DFT results

C10H2F4O2S (P-1, #2) (P = 4 GPa) was studied in GW (G₀W₀@r²SCAN), where its theoretical band gap equals 5.33 eV.

Within HSE06+D3, CaMgP2Te3Se3 (P1, #1) is found to have a theoretical band gap of 2.28 eV.